{"compound": "I-42d ZnGeAs2(110) on F-43m CuBr(110)", "method": "DFT-HSE06", "remark": "not checked against measurements", "valence offset (film less substrate) [eV]": 0.43, "conduction offset (film less substrate) [eV]": -0.70}
{"compound": "amorphous SiO₂/largely crystalline HfO₂ with an oxide layer of Po (dose 3.6×10¹⁴ cations/cm²)", "method": "r2SCAN with HSE06's opening", "remark": "a learned potential made the glass; this method failed its lab check", "calculated slab gap [eV]": 3.809}
{"compound": "Zn₀.₆₂₅Mg₀.₃₇₅O/Zn₀.₉₃₇₅Cd₀.₀₆₂₅O heterostructure on ZnO(0001)", "method": "HSE06 + spin-orbit coupling", "electron barrier from the first layer into the second [eV]": -0.670, "calculated first layer's gap [eV]": 3.341, "calculated second layer's gap [eV]": 2.286}
{"compound": "Fm3̄m NbN(100)/R3̄c AlF₃(011̄2) interface", "method": "r2SCAN+rVV10", "shortest distance across [Å]": 2.17, "interface dipole [eV]": -2.21}